Compound & Case & Method & Result \\
\hline
[Ge(H2O)4]²⁺ in aqueous solution & distorted seesaw, singlet & ωB97M-V/SMD//B3LYP-D4 with no outer waters & IAO charge on Ge 1.07 e; mean IAO charge of the aqua ligands 0.23 e; IAO partial charge of the most positively charged hydrogen atom 0.459 e \\
[GeCl6]²⁻(aq) & singlet octahedral complex & ωB97M-V/SMD//B3LYP-D4 with no outer waters & IAO charge on Ge 0.92 e; mean partial charge per chlorine ligand in the intrinsic atomic orbital basis -0.49 e \\